DFT-PBE run on Al4C2Ge (R3m, rhombohedral), under 1.5 GPa pressure finished: lattice parameter a = 3.216 Å, c-axis length = 33.70 Å, ρ = 3.377 g cm⁻³, mean distance to the closest neighbouring atom = 2.128 Å, smallest first-neighbour distance of carbon = 1.884 Å, distance from carbon to the furthest atom in its first coordination sphere = 2.129 Å
DFT-PBE run on TiW6 (Fmmm) finished: lattice parameter a = 3.183 Å, unit-cell parameter b = 4.519 Å, c-axis length = 31.46 Å, ρ = 16.89 g cm⁻³, mean distance to the closest neighbouring atom = 2.748 Å